First-principles data

formula  space group  system  theory  remark  result  experiment
Ga₄C₃  No. 166  -  DFT (r2SCAN)  -  density 6.06 g/cm³; energy above competing phases 461 meV/atom; cohesive energy 4.42 eV/atom  -
GaV₃O₈  No. 8  -  r2SCAN+U  -  computed band gap 0.66 eV  -
CsCuO₂  No. 63  -  Boltzmann equation in r2SCAN+U  -  ratio of the best direction's lattice thermal conductivity to the worst's at 300 K by the Boltzmann equation in r2SCAN+U 10.78; lattice thermal conductivity in its worst direction at 300 K by the Boltzmann equation in r2SCAN+U 1.08 W/(m K); mean width of the phonons, as a share of their frequency, in r2SCAN+U at 300 K 4.1 %; mean lattice thermal conductivity at 300 K by the Boltzmann equation in r2SCAN+U 4.62 W/(m K)  -
Ta₂Be (3 2 1) surface  No. 140  -  DFT (r2SCAN)  -  surface energy 3.09 J/m²  -
foordite (tin niobate)  -  -  DD-RSH-CAM with spin-orbit coupling  -  computed band gap 2.82 eV  optical gap = 2.3 eV (powder, diffuse reflectance)
Ga₄GeSb₂Te  No. 121  -  derived from AMSET without the carriers' screening of phonons (r2SCAN's bands fitted to HSE06's, with spin-orbit coupling), and from the phonons' Boltzmann equation (r2SCAN+rVV10)  -  peak figure of merit with holes at 300 K for the calculated lattice 0.0435  -
Y4In2N  I4/mmm  temperature: 300  DFT (r2SCAN)  without scattering by electrons; metallic, and in good metals electrons carry most of the heat; the lattice part leaves out scattering by electrons, so may be too high  lattice thermal conductivity in its best direction at 300 K by the Boltzmann equation in r2SCAN 4.58 W/(m K); mean lattice thermal conductivity with one isotope of each element at 300 K by the Boltzmann equation in r2SCAN 3.47 W/(m K); lattice thermal conductivity along a at 300 K by the Boltzmann equation in r2SCAN 4.58 W/(m K); lattice thermal conductivity along b at 300 K by the Boltzmann equation in r2SCAN 4.58 W/(m K); lattice thermal conductivity along c at 300 K by the Boltzmann equation in r2SCAN 1.26 W/(m K)  -
DyRh₂Si₂  No. 129  -  time-dependent r2SCAN  -  main peak of electron energy loss by TDDFT 20.0 eV  -
Sr₂BeO₃  No. 64  -  PBEsol, with the gap widened to HSE06's  -  electronic permittivity with the gap widened to HSE06's 3.3; static permittivity with the gap widened to HSE06's 16.4  -
ErSiO  No. 166  -  hybrid DFT (HSE06)  without spin-orbit coupling  least vertical distance from the electrons' band to the next, near its edge, in HSE06, up to 5 eV 0.57 eV  -
YCo₂Ga₃  No. 191  -  r2SCAN, from the Fermi surface  -  mean plasma frequency 1.81 eV  -
Sr₂CuCoN₂  No. 47  -  r2SCAN, with independent particles  -  film's extinction coefficient k at 193 nm 0.98; film's refractive index n at 193 nm 1.50; thickness for an optical density of 3 at 193 nm 110 nm  -
YPtF7  P21  -  r2SCAN0  -  net magnetic moment 0.00 μB per atom  -
Nb₂CoGa₃  No. 194  -  DFT (r2SCAN)  -  net magnetic moment 0.00 μB per atom  -
CdGa4As4S  R3m  temperature: 300, grain: 20  DFT (PBEsol)  -  lattice thermal conductivity along c at 300 K by the Boltzmann equation in PBEsol 9.95 W/(m K)  -
rhombohedral molybdenum diboride (011̄5) surface  -  -  r2SCAN+rVV10  -  work function 4.52 eV  -
PdInSn₂ (3 0 1) surface  No. 64  -  r2SCAN+rVV10  -  work function 4.38 eV  -
LaYIn₆  No. 123  -  DFT (r2SCAN)  -  London penetration depth without defects in r2SCAN, with any correction for spin-orbit coupling 41 nm; coherence length without defects in r2SCAN, with any correction for spin-orbit coupling 897 nm; product of λ and the phonons' mean square energy in r2SCAN, with any correction for spin-orbit coupling 73 meV²; logarithmic mean energy of the phonons that couple in r2SCAN, with any correction for spin-orbit coupling 10.4 meV  -
K₂Cu₂ThS₄  No. 12  -  AMSET (on HSE06's bands)  -  mobility of electrons in the photodiode 11.9 cm²/(V s); mobility of holes in the photodiode 7.4 cm²/(V s)  -
ZrTe₄  No. 124  temperature: 300, grain: 50  Boltzmann equation in PET-MAD, on a structure that the potential relaxed and DFT didn't  without scattering by electrons; metallic, and in good metals electrons carry most of the heat; the lattice part leaves out scattering by electrons, so may be too high  mean lattice thermal conductivity at 300 K by the Boltzmann equation in a learned potential 4.25 W/(m K); lattice thermal conductivity in its best direction at 300 K by the Boltzmann equation in a learned potential 5.84 W/(m K); lattice thermal conductivity in its worst direction at 300 K by the Boltzmann equation in a learned potential 3.46 W/(m K); ratio of the best direction's lattice thermal conductivity to the worst's at 300 K by the Boltzmann equation in a learned potential 1.69; mean lattice thermal conductivity with one isotope of each element at 300 K by the Boltzmann equation in a learned potential 4.32 W/(m K); lattice thermal conductivity along a at 300 K by the Boltzmann equation in a learned potential 3.46 W/(m K)  -
CaGa₂S₄ (calcium thiogallate)  No. 66  -  hybrid DFT (HSE06)  -  computed band gap 3.75 eV  CaGa2S4 (orthorhombic, Fddd): band gap = 4.2 eV
CsAs3O8  C2/c  -  hybrid DFT (HSE06)  -  computed least direct gap 4.65 eV; density 4.55 g/cm³; energy above competing phases -47 meV/atom  -
MgIn₂SnN₄ (1 1 0) surface  No. 121  -  DFT (r2SCAN)  -  surface energy 1.67 J/m²  -
CdIn₂GeAs₄  No. 121  -  r2SCAN+rVV10  -  computed least direct gap 0.14 eV  -
MnFe₈  No. 139  -  DFT (r2SCAN)  -  density 7.79 g/cm³; energy above competing phases 47 meV/atom; cohesive energy 4.46 eV/atom; states at Fermi level 0.70 per eV per atom  -
ZnAlON  No. 156  -  a fit to the RPA's screening (on r2SCAN's bands)  -  inverse range of the screening 1.41 Å⁻¹  -
Ni₆GeO₈  No. 225  -  Meep, on r2SCAN+U with the gap of HSE06  -  wire-grid extinction ratio at 248 nm 7.9 dB; wire-grid transmittance at 248 nm 72 %  -
MgIn₂Te₄ (magnesium indium telluride)  No. 82  -  ensemble Monte Carlo (on r2SCAN's valleys corrected by HSE06)  -  fall of the electrons' velocity between the field of its maximum and twice that field 19 %; maximum drift velocity of electrons 0.78 10⁷ cm/s; field at which electrons reach 90% of their maximum velocity 13 kV/cm; electron mobility along the field by Monte Carlo 670 cm²/(V s); mean energy of electrons at 100 kV/cm 0.277 eV; mean velocity of electrons over their first 50 nm at 100 kV/cm 0.81 10⁷ cm/s  -
TiNiIr₂  No. 123  -  DFT (r2SCAN)  -  density 15.24 g/cm³; energy above competing phases 3 meV/atom; cohesive energy 6.56 eV/atom; states at Fermi level 0.53 per eV per atom  -
La₂In₃Bi₃  No. 47  -  r2SCAN+rVV10  -  bulk modulus 55 GPa  -
Cd2SeS  I-42d  -  DFT (r2SCAN)  -  volume 27.0 Å³ per atom  -
CuV₂O₆ (copper metavanadate)  No. 2  -  hybrid DFT (HSE06)  -  formation energy -2.03 eV per atom  -